Simulation summary

Task: estimate the DFT (r2SCAN) result for Ti3PtC (titanium platinum carbide) in R-3c, #167.
Answer: imaginary part of the interband dielectric function at 3 eV 18 and imaginary part of the interband dielectric function at 5 eV 10

Task: estimate the r2SCAN+rVV10 result for Y8Ge3PSe3 in R-3m, #166.
Answer: CIELAB lightness L* 66, colour parameter a* 4, b* value 4 and chroma (C*ab) 6

Q: What does DFT (r2SCAN) give for Sr2Ir4SnAs3 (strontium iridium tin arsenide) in P-4m2, #115?
A: The enthalpy of formation is -0.6 eV atom⁻¹.

Q: What does DFT (r2SCAN) give for Ba3Ga3N5 (barium gallium nitride) in P-1, #2?
A: The me* is 0.26 m₀.

Task: estimate the DFT (r2SCAN) result for intermetallic ScAg2 in Cmcm, #63.
Answer: enthalpy of formation -0.2 eV atom⁻¹

Task: estimate the DFT (r2SCAN) result for intermetallic La6RuRhPt2 in R3, #146.
Answer: stiffness coefficient c15 0.6 GPa

Q: What does DFT (r2SCAN) give for intermetallic CsAuGa2 in Cmcm, #63?
A: The imaginary part of the interband dielectric function at 0.5 eV is 41, the imaginary part of the interband dielectric function at 0.75 eV is 39, the imaginary part of the interband dielectric function at 1 eV is 21, the imaginary part of the interband dielectric function at 1.25 eV is 14, the imaginary part of the interband dielectric function at 1.5 eV is 17 and the imaginary part of the interband dielectric function at 2 eV is 8.9.

Q: What does r2SCAN+rVV10 give for Ni2(m-dobdc) (C8H2Ni2O6)?
A: The hole eff. mass (c direction) is 7.4 m₀.

Q: What does DFT (r2SCAN) give for monoclinic CoSb2?
A: The enthalpy of formation is -0.1 eV atom⁻¹.
When it is measured, the formation enthalpy is -13 kcal/mol, or -0.188 eV/atom (single crystal, 298 K).

Task: estimate the r2SCAN+U result for Bi2NiTiO6 (bismuth nickel titanium oxide) in P21/c, #14.
Answer: me* 1.00 m₀

Task: estimate the r2SCAN+rVV10 result for Mo2Te3Se in P3m1, #156.
Answer: 4d-projected electron count per Mo site in the occupied bands 5.4, Mo 4d-band center vs. VBM (occupied states) -2.58 eV, 5s-projected electron count per Te site in the occupied bands 1.8, Te 5s-band center vs. VBM (occupied states) -11.50 eV, 5p-projected electron count per Te site in the occupied bands 4.1 and Te 5p-band center vs. VBM (occupied states) -3.29 eV

Q: What does DFT (r2SCAN) give for intermetallic Zr2Au4Zn3 in C2/m, #12?
A: The Fermi-level density of states is 0.41 per eV per atom.